{"compound": "Ti2WPd", "space_group": "P4/mmm", "method": "LAK", "density of states within about 0.2 eV of the Fermi energy [states/eV per atom]": 0.698, "⟨vF⟩ [10⁵ m/s]": 3.811}